DFT results

According to r2SCAN with a full core hole, an O atom (of a hydroxyl; neighbours Ga at 1.95 Å (which has 4 O), Ga at 1.99 Å (5 O); H at 0.977 Å; 0.98 Å from the defect) at interstitial H (charge +1; as a hydroxyl; nearest metals Ga at 2.5 Å, Ga at 2.5 Å, Zn at 2.6 Å, Zn at 2.9 Å and Ga at 3.1 Å) in amorphous gallium-zinc oxide (5:1 Ga:Zn) (smeared by 1 eV, energy axis anchored to the peak position measured for ZnO) (remark: such values missed their lab check; a learned potential made the glass) has an onset of the O K-edge absorption (where the cross-section reaches 0.25 Mb) of 534.05 eV, a centroid of the O K-edge absorption (over 528 to 548 eV) of 539.30 eV, a peak energy of the O K-edge absorption (1st of 3 peaks) of 535.8 eV, a peak energy of the O K-edge absorption (2nd of 3 peaks) of 537.6 eV and a peak energy of the O K-edge absorption (3rd of 3 peaks) of 539.0 eV. According to rev-vdW-DF2, SiH4(ads) → SiH3(ads) + H(ads) on Si-terminated NbSi2(10-12), N(CH3)2-precovered at 3.9 nm⁻² (1.53 nm² of surface per periodic cell) (remark: not checked against measurements; the layer rearranges into a higher form than its reference, and a lower one may exist; it may split as it lands) has a reaction energy (each species adsorbed separately) of -0.56 eV. According to HSE, Pt on Zr's site in monoclinic ZrO2 (P21/c) (charge +1, spin 1/2, about C1 symmetry, nucleus: Pt with 6 O at 1.93 to 2.10 Å, part of the defect, 1.93 Å from the atom with the most spin) (remark: transition-metal guests' couplings missed their lab check; the orbital term is left out, and may be large) has an axial ¹⁹⁵Pt hyperfine coupling b (A∥ = a + 2b) of -126 MHz. According to HSE06+D3(BJ)//r2SCAN+rVV10, a single phosphorus adatom on a bare AlN(10-10) surface (remark: not checked against measurements) has an adsorption energy from the free atom (negative if bound) of -3.052 eV. At the HSE06-D3(BJ)//r2SCAN+rVV10 level, the etch step (*Si)3Si(OH) + HCl(g) → (*Si)2SiCl(OH) + *SiH (HCl breaking the Si-Si back bond) on OH-terminated Si(111) (one OH per top-layer Si) (computational cell spanning 1.15 nm² in the surface plane) (remark: not checked against measurements; a proton is already shared or passed in the adsorbed state) shows an adsorption energy before reaction (negative if bound) of -0.53 eV. At the HSE06 on r2SCAN geometries level, an O atom (bonded to 3 Ga; 2.98 Å from the defect) at an O vacancy (charge +2; the missing O was bonded to 4 Ga; nearest metals Ga at 2.2 Å, Ga at 2.3 Å, Ga at 3.1 Å, Ga at 3.1 Å and Ga at 3.1 Å) in amorphous indium-gallium oxide (1:5 In:Ga) (remark: such values missed their lab check; a learned potential made the glass; includes a lasting rearrangement of the glass) shows a quadrupole coupling C_Q of ¹⁷O of 6.43 MHz. At the LAK on r2SCAN geometries level, a Zn atom (bonded to 4 O at 1.90 to 2.03 Å) (the lower in coupling of 2 such) in amorphous In-Ga-Zn oxide (In:Ga:Zn = 1:1:2) (defect-free, quenched sample 8) (remark: such values missed their lab check; a learned potential made the glass) shows a quadrupole coupling C_Q of ⁶⁷Zn of -21.7 MHz. At the r2SCAN+rVV10 level, the band of the Hf-O stretch of OH bonded to Hf (mixed with the motion of the slab's own bonds; the highest in wavenumber of 3 such; one mode per cell) at the reacting site before the step Hf-O-H* + GaMe3 → Hf-O-GaMe2* + CH4 (earlier: HfCl4 binds at O-H and loses Cl as HCl, then H2O replaces the grafted group's Cl with OH, releasing HCl (three times)) on (101)-oriented alpha-cristobalite SiO2 with 4.9 Q3 Si-OH surface sites per nm² (cell covering 1.6 square nanometres) shows a mean length of the stretching bonds of 1.916 Å and a Cartesian force constant between the bond's two atoms (along the bond) of 25.1 eV/Å². According to RPBE//rev-vdW-DF2, the dissociation of adsorbed SiHF into adsorbed SiH and F on the Si/Ti-terminated Ti5Si3(0001) surface (remark: not checked against measurements; the program warned about an electronic state) has a reaction energy (each species adsorbed separately) of -0.76 eV. According to r2SCAN on r2SCAN+rVV10 geometries, a C atom (in C4H10AlO; bonded to 3 H and C; one of 2 alike) of the adsorbed product of the step O-H* + AlMe2(OiPr) → O-AlMe(OiPr)* + CH4 on TiO2(001) (anatase, hydroxylated, terminal OH at 4.7 nm⁻²) (adsorbate coverage of 0.78 per nm²) (remark: the real surface's full reconstruction is left out; the product may have lower forms) has a Bader charge of C (ground state) of 0.04 e, a Bader charge of C (with the core hole, counting its charge) of -1.10 e and an adsorbate's gain of Bader electrons with the core hole (which overstates the charge transfer) of 0.07. At the PBEsol ΔSCF on r2SCAN+rVV10 geometries level, a surface O atom (bonded to 3 Ga; 0.1 Å above the adsorbate-free surface's top heavy atom) beside intact adsorbed acetylacetone (enol) on pristine β-Ga2O3(010) (adsorbate coverage of 0.73 per nm²) (remark: its lab check passed, but had no case like this; the surface is metastable, as it has a lower form; at best metastable, as a reacted form is lower; a bond of the surface opens) shows a core-level O 1s binding energy (from the vacuum level of the adsorbate-free surface, calibrated to one measured line) of 536.49 eV and a core-level O 1s binding-energy shift (relative to the substrate's own line) of 0.07 eV. At the HSE06 on r2SCAN geometries level, an O atom (bonded to 1 In, 2 Ga and 1 Zn; 2.63 Å from the defect) at an O vacancy (charge 0; the missing O was bonded to 1 In, 1 Ga and 2 Zn; nearest metals In at 1.5 Å, Zn at 1.8 Å, Ga at 2.0 Å, Zn at 2.5 Å and Ga at 3.6 Å) in amorphous mixed oxide of indium, gallium and zinc in the atomic proportions 1:3:2 (remark: such values missed their lab check; a learned potential made the glass) shows a quadrupole coupling C_Q of ¹⁷O of -2.85 MHz. At the PBEsol on r2SCAN geometries level, Ir diffusion by exchange with a vacancy in TaC (Fm-3m) (Ta-site substitutional–vacancy pair, vacancy also on the Ta site) (remark: the same calculation in r2SCAN missed its lab check) shows an activation energy of diffusion at a fixed vacancy concentration of 4.52 eV. At the DD-PBE0 on HSE06 geometries level, a substitutional Ru impurity at the Ti site in antiferrodistortive SrTiO3 (charge +1, spin 3/2, about C1 symmetry, nucleus: Sr with 12 O at 2.66 to 2.85 Å, 3.4 Å from the atom with the most spin, mean of 3 alike) (remark: some of the distortion may be the host's own) shows a quadrupole coupling eQVzz/h of ⁸⁷Sr of 4.65 MHz and a net spin on the atom (in its Voronoi cell) of 0.002 electrons. At the RPBE//rev-vdW-DF2 level, HCl on Si-terminated PtSi(011) (cell axes b < a < c) pre-covered with 7.6 Pt/nm² (1.58 nm² of surface per periodic cell) (remark: the same calculation in rev-vdW-DF2 missed its lab check on clean surfaces; an adsorbed state may be short-lived; the layer has a lower arrangement that the search missed) shows an adsorption energy (negative if bound) of 0.13 eV. According to r²SCAN, an In atom (bonded to 5 O; to 6 O without the defect; 2.12 Å from the defect) at an O vacancy (charge +2; the missing O was bonded to 4 In; nearest metals In at 2.1 Å, In at 2.2 Å, In at 2.2 Å, In at 2.2 Å and Ga at 3.4 Å) in amorphous indium-gallium oxide (1:1 In:Ga) (remark: not checked against measurements; a learned potential made the glass; without the cell's charged background, about 0.2 eV higher per unit of positive charge; with the core hole its sign may differ) has an initial-state In 1s binding-energy shift (relative to its element's mean in the defect-free film) of 0.25 eV and an initial-state In 1s binding-energy shift (relative to the same atom without the defect) of 0.23 eV. According to r2SCAN on HSE06 geometries, S on O's site next to S on O's site in monoclinic HfO2 (P21/c) (charge +1, spin 1/2, on the O site with 3 Hf at a mean 2.08 Å and the O site with 3 Hf at a mean 2.08 Å, about C1 symmetry, nucleus: S with 3 Hf at 2.42 to 2.60 Å, 1 S at 2.54 Å and 4 O at 2.60 to 2.78 Å, part of the defect and with the most spin) (remark: this charge is never the stable one) has a quadrupole coupling eQVzz/h of ³³S of -23.8 MHz and a net spin on the atom (in its Voronoi cell) of 0.460 electrons. At the r2SCAN+rVV10 level, a surface N atom (bonded to 2 H and Si, and to Zr of the adsorbate; 0.1 Å above the adsorbate-free surface's top heavy atom) beside the adsorbed product of the step N-Zr(NEtMe)3* + NH3 → N-Zr(NH2)(NEtMe)2* + HNEtMe (earlier: Zr(NEtMe)4 binds at N-H and loses NEtMe as HNEtMe) on (0001) surface of β-Si3N4 with NH2 and NH coverages of 6.0 and 6.0 nm⁻² (adsorbate coverage of 0.67 per nm²) (remark: the product may have lower forms) shows a shortest bond length N-H of 1.01 Å, a longest bond length N-H of 1.02 Å, a bond length N-Si of 1.76 Å and a bond length N-Zr (to the adsorbate) of 2.61 Å. At the rev-vdW-DF2 level, diffusion of the interstitial H along the coincidence interface of Pnma NiSi(010) with two sheets of graphene (coincidence lattice of 4:21 surface meshes, azimuthal rotation 12.6°, graphene strained by 2.4% and 1%) (remark: the same calculation in r2SCAN missed its lab check; an idealized interface) shows a segregation energy from the same defect in bulk NiSi (negative if bound) of -1.47 eV. According to r²SCAN, interstitial Ta in α-Al2O3 (R-3c) (net spin 2 μB at charge +1 and 1 μB at charge 0) (remark: such values missed their lab check) has a relaxation energy (charge +1, from the geometry of charge 0) of 1.68 eV, a Huang Rhys factor (charge +1, from the geometry of charge 0) of 45, an effective phonon energy (charge +1, along the +1/0 configuration coordinate) of 31 meV, a relaxation energy (charge 0, from the geometry of charge +1) of 1.33 eV, a Huang Rhys factor (charge 0, from the geometry of charge +1) of 32 and an effective phonon energy (charge 0, along the +1/0 configuration coordinate) of 33 meV. At the GGA-PBEsol level, Ga in fcc Al at the Σ = 11 symmetric tilt boundary, GB plane (113), rotation axis [1-10] (one impurity atom per 0.93 nm²) (remark: the same calculation in r2SCAN missed its lab check) shows a segregation energy from a substitutional site in bulk Al (negative if bound) (most stable site) of -0.10 eV. According to LAK on r2SCAN geometries, an O atom (bonded to 2 In and 1 Ga; 3.20 Å from the defect) at interstitial H (charge +1; as a hydroxyl; nearest metals In at 2.5 Å, In at 2.7 Å, In at 2.7 Å, In at 2.8 Å and In at 2.9 Å) in amorphous In-Ga oxide (In:Ga = 2:1) (remark: such values missed their lab check; a learned potential made the glass) has a quadrupole coupling C_Q of ¹⁷O of 4.17 MHz. At the r²SCAN level, Mn substituting for Si at the coincidence interface of Si-terminated CoSi2(111) with N-terminated wurtzite AlN(000-1) (substituting on the most compressed Si site, one solute atom per 1.10 nm², matched at 9:13 surface cells, rotated by 13.9°, AlN strained by 0.7% and 0.7%) (remark: not checked against measurements; an idealized interface, with no sites tried inside the AlN) shows a segregation energy from a substitutional site in bulk CoSi2 (negative if bound) of 0.11 eV. According to RPBE, a Ti monomer at a close-packed step on Rh(100) (remark: the same calculation in r2SCAN+rVV10 missed its lab check on metal adatoms) has an adsorption energy at the step's foot, from the free atom (negative if bound) of -6.759 eV. According to r²SCAN, a Sb interstitial in WSi2 (I4/mmm) (remark: not checked against measurements; may not be converged with the cell's size; it pushes an atom of Si off its site) has a solution energy (against bulk Sb) of 9.02 eV. At the harmonic transition-state theory on RPBE//rev-vdW-DF2 level, the elementary step HCl* → Cl* + H* on the Si-terminated TaSi2(10-12) surface bearing 9.2 pre-adsorbed Cl per nm² (1.53 nm² of surface per periodic cell) (remark: the layer has a lower arrangement that the search missed; the surface itself rearranges; the layer rearranges into a higher form than its reference, and a lower one may exist; may include a further rebuilding of the surface; the layer is metastable) shows a log10 of the reaction probability per collision from the gas (300 °C, if the layer doesn't block it) of -20.1. According to rev-vdW-DF2, CH3CH2OH(ads) → CH2CH2OH(ads) + H(ads) on Ru(0001) with 0.6 nm⁻² of preadsorbed para-cymene (1.59 nm² cell, cymene: p-cymene) has a C-H distance in the transition state (breaking bond) of 1.51 Å, a magnitude of the transition state's imaginary frequency (rigid slab) of 956 cm-1, a net Bader charge on the adsorbate in the transition state of -0.16 e and a zero-point correction to the forward barrier of -0.15 eV. At the LAK on r2SCAN geometries level, a Ga atom (neighbours O at 1.89, 1.91, 1.95, 1.98 and 1.99 Å; nearest metal Zn at 2.76 Å; 4.26 Å from the defect) at an O vacancy holding one H (charge 0; as H on metal; the missing O was bonded to 1 Ga and 3 Zn; nearest metals Ga at 2.0 Å, Zn at 2.0 Å, Zn at 2.3 Å, Zn at 2.4 Å and Ga at 3.6 Å) in amorphous Ga-Zn oxide (Ga:Zn = 1:2) (remark: not checked against measurements; a learned potential made the glass; the isotropic part lacks core polarization; this form is never the stable one in HSE06) shows an isotropic ⁶⁹Ga hyperfine coupling of 34.2 MHz, a principal ⁶⁹Ga hyperfine value (smallest in size) of 32.5 MHz, a principal ⁶⁹Ga hyperfine value (middle in size) of 32.8 MHz and a principal ⁶⁹Ga hyperfine value (largest in size) of 37.3 MHz. According to HSE, a substitutional Pd impurity at the Zn site in ZnTe has a distance from the Pd atom to its nearest neighbour, Te (charge +1) of 2.62 Å, a displacement of the Pd atom from the lattice site (charge +1) of 0.08 Å, a distance from the Pd atom to its nearest neighbour, Te (charge 0) of 2.61 Å, a displacement of the Pd atom from the lattice site (charge 0) of 0.16 Å, a distance from the Pd atom to its nearest neighbour, Te (charge -1) of 2.61 Å and a displacement of the Pd atom from the lattice site (charge -1) of 0.03 Å. According to rev-vdW-DF2, an adlayer of atomic B on Ir(100) (1.19 nm² cell) (remark: the surface itself rearranges) has a work function (15.9 per nm²) of 5.20 eV, a mean Bader charge per adsorbate (15.9 per nm²) of 0.35 e, a work function (20.1 per nm²) of 5.06 eV, a mean Bader charge per adsorbate (20.1 per nm²) of 0.32 e, a work function (23.5 per nm²) of 5.02 eV and a mean Bader charge per adsorbate (23.5 per nm²) of 0.13 e. According to transition-state theory on RPBE//r2SCAN+rVV10, the etch step CF4(g) → CF3 (near the surface, with no covalent bond to it) + F (on 1 Ga) (CF4 breaking its C-F bond) on bare (110) facet of GaP (simulation cell with a 1.25 nm² cross-section parallel to the surface) (remark: not checked against measurements; a spin crossing wasn't calculated) has a log10 of the rate of crossing the barrier in s⁻¹ (from the gas at 1 Torr, per free site, 25 °C) of -32.4, a log10 of the rate of crossing the barrier in s⁻¹ (from the gas at 1 Torr, per free site, 250 °C) of -16.7 and a log10 of the rate of crossing the barrier in s⁻¹ (from the gas at 1 Torr, per free site, 600 °C) of -8.1. At the TASK level, C_i point defect near the interface of a-HfO2 on a-InGaZn4O7 (6.0 Å into the amorphous InGaZn4O7 from interface 2, bonded to 3 O at charge +4) (remark: one site in one model; shallow levels aren't counted; includes a wider rearrangement of the stack) shows a stable charge across the gap of amorphous InGaZn4O7 of 4 e.